Simulation summary

formula & symmetry & functional & result \\
\hline
As$_{2}$CCa$_{2}$Ru$_{2}$ & C2/m & r2SCAN meta-GGA & bare Drude plasma energy 3.51 eV; smallest principal Drude plasma energy ħω_p 1.95 eV; energy of the lowest-lying plasmon 13.00 eV; α$_{s}$ (opaque sample) 53 %; visible light transmission (VLT) through a 10 nm film 31 %; spectral width of the indefinite-permittivity range 0.00 eV \\
Ca3Co4P4 & I-43m & r2SCAN meta-GGA & bare Drude plasma energy 2.28 eV; energy of the lowest-lying plasmon 17.92 eV; α$_{s}$ (opaque sample) 49 %; visible light transmission (VLT) through a 10 nm film 29 %; mean ε2 over 800–2500 nm (interband only, no Drude term) 26 \\
AgGa11Sn & C2/m & r2SCAN meta-GGA & bare Drude plasma energy 7.03 eV; smallest principal Drude plasma energy ħω_p 6.38 eV; energy of the lowest-lying plasmon 13.32 eV; quasi-static Q$_{LSPR}$ (−ε$_{1}$/ε$_{2}$) at 633 nm 1.9; α$_{s}$ (opaque sample) 12 %; visible light transmission (VLT) through a 10 nm film 10 % \\
HfNiSb & F-43m & r2SCAN meta-GGA & bare Drude plasma energy 4.81 eV; energy of the lowest-lying plasmon 17.97 eV; α$_{s}$ (opaque sample) 56 %; visible light transmission (VLT) through a 10 nm film 39 %; mean ε2 over 800–2500 nm (interband only, no Drude term) 6.4 \\